Calculated properties

| formula | space group | functional | avg. distance from Ge to its 12 NNs [Å] |
|---|---|---|---|
| Ti8SnGeN4O2 | Imm2 | r2SCAN meta-GGA | 2.930 |